First-principles data

[r²SCAN] Sb at the Σ5 (310)[001] symmetric tilt grain boundary in fcc Cu, substituting for Cu 2.7 Å from the boundary plane, one solute atom per 0.81 nm² (remark: this method missed its lab check): segregation energy from a substitutional site in bulk Cu (negative if bound) = -0.22 eV
[r²SCAN] Hf at the coincidence interface of Cu(111) with bcc Ta(110), substituting on the most compressed Cu site, one solute atom per 0.78 nm², matched at 14:10 surface cells, rotated by 10.2°, Ta strained by 3.1% and -2.7% (remark: not checked against measurements; an idealized interface, with no sites tried inside the Ta): segregation energy from a substitutional site in bulk Cu (negative if bound) = 0.06 eV
[r²SCAN] Co at the coincidence interface of Cu(111) with β-Si3N4(0001), substituting on the most compressed Cu site, one solute atom per 0.50 nm², matched at 9:1 surface cells, rotated by 0°, Si3N4 strained by -0.3% and -0.3% (remark: not checked against measurements; an idealized interface, with no sites tried inside the Si3N4): segregation energy from a substitutional site in bulk Cu (negative if bound) = 0.02 eV
[RPBE] Mn at the Cu(111)/TaN(0001) coincidence interface with N-terminated WC-type TaN, 0.66 nm² of interface per solute atom, surface cell ratio 4:3, relative rotation 30°, residual TaN strain -0.6% / -0.6% (remark: not checked against measurements; an idealized interface, with no sites tried inside the TaN): segregation energy from a substitutional site in bulk Cu (negative if bound) (most stable site) = -0.86 eV
[r²SCAN] Ti segregant at the N-terminated Cu(111)/TiN(111) coincidence interface, 0.66 nm² of interface per solute atom, surface cell ratio 4:3, relative rotation 30°, residual TiN strain -2.4% / -2.4% (remark: not checked against measurements; an idealized interface, with no sites tried inside the TiN; the two sides sheared, so it depends on the coverage): segregation energy from a substitutional site in bulk Cu (negative if bound) (most stable site) = -2.63 eV
[PBEsol] Ta at the metal/ceramic-type coincidence boundary joining Cu(111) to the Si-terminated (111) face of 3C-SiC, 0.72 nm² of interface per solute atom, surface cell ratio 13:9, relative rotation 13.9°, residual SiC strain -1.4% / -1.4% (remark: not checked against measurements; an idealized interface, with no sites tried inside the SiC): segregation energy from a substitutional site in bulk Cu (negative if bound) (most stable site) = -1.03 eV